Calculated properties

Compound & Space group & Case & Method & Remark & ΔE$_{sub}$ [eV] \\
\hline
SnZr$_{2}$ & P6$_{3}$/mmc & Zr-site Hf (11-fold site), 1 in 24 & AM05 & doubtful: it includes the strain energy of another functional's geometry & 0.27 \\
PtMn$_{3}$Nb$_{2}$ & R$\bar{3}$m & Pt-site Ag, 1 in 4 & DFT-PBEsol & - & 2.44 \\
SiTe2 & C2/c & In substituting for Si, 1 in 12 & rVV10 & - & -0.08 \\
Ga$_{4}$P$_{3}$Sb & Amm2 & Sb-site Bi, 1 in 4 & BEEF-vdW & - & 0.73 \\
Cu$_{4}$AgCa$_{2}$As$_{3}$ & C222 & As-site Se (4-fold site), 1 in 9 & optPBE-vdW & doubtful: it includes the strain energy of another functional's geometry & -0.20 \\
magnesium carbodiimide & R$\bar{3}$m & Mg-site Te, 1 in 8 & r2SCAN+SOC & doubtful: it includes the strain energy of another functional's geometry & 7.55 \\
Cu2HfP2 & P-3m1 & Ta substituting for Hf, 1 in 6 & DFT-PBEsol & - & 1.91 \\
ZnRh$_{2}$Ge & P4/mmm & Rh-site Co, 1 in 16 & DFT-PBEsol & - & 0.86 \\
RuTaBa$_{2}$O$_{6}$ & P4/mmm & O-site N (next to 2 Ta), 1 in 24 & DFT-HSE06 & - & 3.80 \\
CuIrMg$_{4}$ & I422 & Mg-site Pb, 1 in 32 & BLYP & doubtful: it includes the strain energy of another functional's geometry & 1.13 \\
GaCoGe & P4/nmm & Co-site Mn, 1 in 8 & MACE-MPA-0 (machine-learned potential) & - & 0.34 \\
Ti$_{2}$WO$_{6}$ & C222 & W-site Nb, 1 in 4 & DFT-r2SCAN & doubtful & -2.95 \\
L12-ordered PtFe$_{3}$ & - & Pt-site Cd, 1 in 8 & PET-OMat-S (machine-learned potential) & - & 1.64 \\
Al$_{2}$AuZr$_{2}$ & P4/mbm & Au-site Pt, 1 in 8 & r2SCAN+SOC & - & -1.03 \\
MgLaAu4Zn2 & R-3m & Mn substituting for Mg, 1 in 4 & SevenNet-l3i5 (machine-learned potential) & - & 1.21 \\
MgBa$_{2}$As$_{2}$ & Cmc2$_{1}$ & Ba-site Rb (7-fold site), 1 in 12 & PET-OMat-S (machine-learned potential) & - & 1.92 \\
Hf$_{6}$GeAs$_{2}$ & P31m & Hf-site Nb (12-fold site), 1 in 18 & mBEEF & doubtful: it includes the strain energy of another functional's geometry & 0.38 \\
Al$_{5}$InBa$_{5}$ & P$\bar{6}$m2 & Al-site Ga (4-fold site), 1 in 15 & DFT-HSE06 & doubtful: the cells may differ in a second way, such as a distortion that only some of them made, so their differences needn't come from the stated change & -0.37 \\
AlIn$_{2}$PSb$_{2}$ & Cm & Al-site Ga (next to 2 P and 2 Sb), 1 in 6 & r2SCAN+SOC & doubtful: it includes the strain energy of another functional's geometry & 0.32 \\
TiRh3 & Pm-3m & Ga substituting for Ti, 1 in 8 & r2SCAN+SOC & doubtful: it includes the strain energy of another functional's geometry & 1.34 \\
SrB2MnO6 & R-3 & S substituting for O, 1 in 24 & DFT-HSE06 & - & 3.81 \\
ZnFePO5 & P-1 & As substituting for P, 1 in 4 & DFT-r2SCAN & - & 3.89 \\
FeLiAs$_{2}$O$_{7}$ & C2 & As-site Bi, 1 in 6 & DFT-HSE06 & doubtful: it includes the strain energy of another functional's geometry & 3.04 \\
B2 nickel monoaluminide & Pm$\bar{3}$m & Ni-site vanadium, 1 in 16 & DFT (LDA) & - & 1.96 \\
K2Pb2O3 & I213 & Sn substituting for Pb, 1 in 8 & DFT-PBEsol & - & -0.73 \\
ditantalum silicide & I4/mcm & Ta-site Ag, 1 in 16 & r2SCAN+rVV10 & - & 2.35 \\
rock salt indium monophosphide & - & P-site As, 1 in 27 & MACE-MPA-0 (machine-learned potential) & - & -0.08 \\
In$_{2}$Cu$_{17}$ & R$\bar{3}$m & Cu-site Pd (14-fold site), 1 in 34 & DFT-PBEsol & - & -0.63 \\
C14 Mn$_{2}$Hf & P6$_{3}$/mmc & Hf-site vanadium, 1 in 12 & r2SCAN+rVV10 & doubtful: the cells may be in different spin or electronic states, so their differences needn't come from the stated change & 0.50 \\
InPdCa & P31m & Pd-site Li (next to 3 Ca and 6 In), 1 in 9 & PET-MAD-S 1.6 (machine-learned potential) & - & 1.18 \\
Heusler GaCo$_{2}$Fe & - & Ga-site W, 1 in 8 & optPBE-vdW & doubtful: it includes the strain energy of another functional's geometry & 1.36 \\
Sb3Se4 & R-3m & Br substituting for Se (3-fold site), 1 in 16 & HSE06+D3(BJ) & - & 0.07 \\